LDA predicts that BaSrTlTaO6 in F-43m (remark: doubtful: it includes the strain energy of another functional's geometry) has an energy of mixing from Sr2TlTaO6 and Ba2TlTaO6 in the Fm-3m structure of 2.135 meV/atom.